DFT results

r2SCAN on HSE06 geometries run on α-quartz SiO2 [P3221], Cd on Si's site, charge +1, spin 3/2, about C1 symmetry (remark: a lower, rearranged state exists) finished: net spin on all the Cd atoms = 0.01 electrons, net spin on all the O atoms = 3.01 electrons, net spin on all the Si atoms = -0.02 electrons
r2SCAN on HSE06 geometries run on α-GaN, Cd_Ga-Mn_Ga, q = +1, S = 1, approx. Cs point group finished: net spin on all the Cd atoms = 0.01 electrons, net spin on all the Ga atoms = 0.11 electrons, net spin on all the Mn atoms = 1.96 electrons, net spin on all the N atoms = -0.07 electrons